DFT results

Li4Pt (space group I4/m, tetragonal) / r²SCAN / shear modulus G 14 GPa / tensile modulus 38 GPa
thulium monosulfide (space group P63/mmc, hexagonal) / r²SCAN / calculated density 8.36 g cm⁻³ / E_hull (compound itself excluded from the hull) 25 meV per atom / D(E_F) 0.41 per eV per atom
Ca3CdCo8O16 (space group Pm, monoclinic), temperature: 300 / Boltzmann equation in PET-MAD, on a structure that the potential relaxed and DFT didn't / fractional contribution of the wave-like channel to κ_ph at T = 300 K from the BTE using a machine-learning potential (MLP) 2.36 % / 4ph share of the total scattering rate of heat-carrying phonons at 300 K (phonon BTE with an ML potential) 3.5 % / κ-weighted median phonon MFP (MLIP, BTE, 300 K) 35.1 nm / a-axis lattice thermal conductivity at 300 K (BTE, machine-learned potential) 8.65 W/m-K / lattice thermal conductivity κ_b at 300 K from BTE calculations with an ML potential 33.59 W/m-K / lattice thermal conductivity along [001] at 300 K obtained by solving the BTE with MLIP force constants 10.28 W/m-K
Cu2HgSiS4 (space group I-4, tetragonal), temperature: 600, bands: hse06, doping: 21 / Boltzmann transport with scattering in proportion to the density of states (r²SCAN's bands fitted to HSE06's, with spin-orbit coupling) / thermopower at 600 K for hole doping of 10²¹ cm⁻³ in the DOS scattering model 119 μV K⁻¹
ordered Mg0.75Cd0.25Sb2 (space group C222, orthorhombic) / r²SCAN's bands fitted to HSE06's (with spin-orbit coupling) / E_CBM − E_VBM of the bands used (HSE06+SOC) 1.23 eV
Dy2Ni2PbSb (space group P-4m2, tetragonal) / r²SCAN / average volume per atom 21.6 Å^3/atom
Ti8N7 (space group Fmmm, orthorhombic) / r²SCAN / total magnetic moment per atom 0.00 μB/atom
GeClF (space group Pnma, orthorhombic), (101) slab / r²SCAN+D4 / ionization potential 6.88 eV